Simulation summary

beta-lithium nitride / MACE-MPA-0 (machine-learned potential) / lowest zone-center optical phonon frequency (negative if imaginary) 237.2 cm⁻¹
YCd3 (Fm-3m), at 1 GPa / DFT (r2SCAN) / lowest zone-center optical phonon frequency (negative if imaginary) 99.75 cm⁻¹
CuAl3 (C2/m), -1.2% uniaxial deformation along [100] / EAM (force field) / lowest zone-center optical phonon frequency (negative if imaginary) 158.6 cm⁻¹
Zr4In2CN (P-3m1) / PET-OMat-S (machine-learned potential) / lowest zone-center optical phonon frequency (negative if imaginary) 57.17 cm⁻¹
ordered Sn0.25Si0.75O2 (C2/m) / DFT (PBE) / lowest zone-center optical phonon frequency (negative if imaginary) 164.8 cm⁻¹ / one-third of the trace of the high-frequency dielectric tensor 3.776 / n_avg (long-wavelength limit, mean over directions) 1.943
ordered In0.5Ga0.5Se, two-dimensional crystal, uniaxially strained by -1% along a shortest lattice vector / PET-OMat-S+D3(BJ) (machine-learned potential) / lowest zone-center optical phonon frequency (negative if imaginary) 41.38 cm⁻¹
ordered Cd0.5Zn0.5S0.5Se0.5 (P3m1) / Stillinger-Weber (force field) / lowest zone-center optical phonon frequency (negative if imaginary) 93.67 cm⁻¹
Zn2SSe (P3m1) / DFT (PBEsol) / lowest zone-center optical phonon frequency (negative if imaginary) 35.62 cm⁻¹ / one-third of the trace of the high-frequency dielectric tensor 6.710